Compound, Case, Method, Remark, ¹⁷O C_Q [MHz]
amorphous InGaZnO4, "O atom (bonded to 1 In and 2 Ga; 2.61 Å from the defect) at interstitial H (charge -1; as a hydroxyl; nearest metals Ga at 2.3 Å, In at 2.4 Å, Ga at 2.4 Å, Ga at 2.6 Å and In at 3.0 Å)", LAK on r2SCAN geometries, "such values missed their lab check; a learned potential made the glass; metals trap two of the electrons, and in HSE06 such forms are almost never as stable as charge +1; includes a lasting rearrangement of the glass", 4.36